Calculated properties

| crystal | symmetry | case | functional | calculated band-gap energy [eV] | measured |
|---|---|---|---|---|---|
| Li2TlAsS4(100) slab | I-42m | film thickness 13.2 Å | HSE12+SOC | 2.83 | - |
| CdI2 (cadmium iodide) | P-3m1 | - | HSE06+D3 | 3.30 | CdI2 (phase not stated): band gap = 3.5 eV |
| low-temperature orthorhombic NaCN | Pmmn | (001) surface, 14.6 Å film | MS1 | 5.17 | - |
| MnFe2CoNi2 | P4/mmm | - | DFT (PBEsol) | 0.00 | - |
| melilite-type barium magnesium disilicate | - | - | DFT-LDA | 4.42 | Ba2MgSi2O7 (phase not stated): band gap = 7.44 eV (approximate, host of Eu-doped phosphor, photoluminescence excitation) |
| Mn6Co5Pt | Immm | - | DFT (PBEsol) | 0.00 | - |
| Pd3Au8 | C2/m | - | HISS | 0.00 | - |
| K2PbSn2Se4 | C2/m | (010) surface, 6.2 Å film | r2SCAN+rVV10 | 1.36 | - |
| CaLaSe2 | I41/amd | - | HSE06 hybrid DFT | 0.00 | - |
| BaCuBSe3(001) slab | C2/m | film thickness 21.2 Å | HSE06 hybrid DFT | 1.79 | - |
| LaPtAuSi2 | - | (100)-cut slab, ca. 11 Å thick, in the ordered crystal's own setting, outermost Au sites occupied by Pd | HISS+SOC | 0.00 | - |
| Sr3Ga4 | Immm | - | HSE06 hybrid DFT | 0.00 | - |
| TbPo | Fm-3m | - | HSE06 hybrid DFT | 0.00 | - |
| IrPdGe2 | Pmn21 | (100) surface, 5.4 Å film | HISS+SOC | 0.00 | - |
| TaW2Mo5 | I4/mmm | - | HSE06 hybrid DFT | 0.00 | - |
| Pb3TeO4I2(010) slab | Amm2 | film thickness 5.7 Å | r2SCAN+rVV10 | 2.27 | - |